Calculated properties

| Compound | Space group | Case | Theory | Remark | Result |
|---|---|---|---|---|---|
| YbOBr | P4/nmm | substitutional I impurity at the Br site (I_Br), 1 in 8 | optB86b-vdW | 4f levels left out | calculated ε(lowest unoccupied) − ε(highest occupied) 3.939 eV |
| Al4CN2O | I-42m | substitutional P impurity at the C site (P_C), 1 in 5 | DFT (r2SCAN) | - | calculated ε(lowest unoccupied) − ε(highest occupied) 0.000 eV |
| AgIn3Sb2Te2 | P-4m2 | neutral Sb vacancy (V_Sb), 32-atom cell | DFT (LDA) | - | calculated ε(lowest unoccupied) − ε(highest occupied) 0.000 eV |
| ordered In0.625Ga0.375As | P3m1 | neutral As vacancy (V_As) (next to 4 In), 32-atom cell | r2SCAN+rVV10 | - | calculated ε(lowest unoccupied) − ε(highest occupied) 0.000 eV |
| tetragonal PbO | - | substitutional Ir impurity at the Pb site (Ir_Pb), 1 in 16 | rVV10 | - | calculated ε(lowest unoccupied) − ε(highest occupied) 0.041 eV |
| Sn2BiSbSe5 | Cm | - | DFT (r2SCAN) | - | calculated ε(lowest unoccupied) − ε(highest occupied) 0.021 eV |
| LaRuSbO6 | P312 | substitutional Cr impurity at the Ru site (Cr_Ru), 1 in 6 | r2SCAN+rVV10 | - | calculated ε(lowest unoccupied) − ε(highest occupied) 0.000 eV |
| Ba4NiSbO8 | P2/m | Sr substituting for Ba (site 2 of 2), 1 in 8 | hybrid DFT (HSE06) | - | calculated ε(lowest unoccupied) − ε(highest occupied) 1.613 eV; net spin magnetic moment per cell 2 μB; maximum atom-resolved spin moment 1.119 μB |
| ordered PbSe0.375Te0.625 | Pmm2 | neutral Te vacancy (V_Te) (site 3 of 3), 32-atom cell | revTPSS | - | calculated ε(lowest unoccupied) − ε(highest occupied) 0.250 eV |
| Li2Mg2BiAs | P-4m2 | Sn substituting for Bi, 25% Sn | DFT (PBEsol) | - | calculated ε(lowest unoccupied) − ε(highest occupied) 0.000 eV |
| FeCuBi2O6 | R3 | neutral Bi vacancy (V_Bi) (site 2 of 2), 40-atom cell | hybrid DFT (HSE06) | not the ground state; doubtful | calculated ε(lowest unoccupied) − ε(highest occupied) 0.000 eV; net spin magnetic moment per cell 11 μB; maximum atom-resolved spin moment 3.512 μB |
| In6GaAs3Sb4 | P1 | P substituting for As (next to 1 Ga and 3 In), 1 in 6 | DFT (r2SCAN) | - | calculated ε(lowest unoccupied) − ε(highest occupied) 0.000 eV |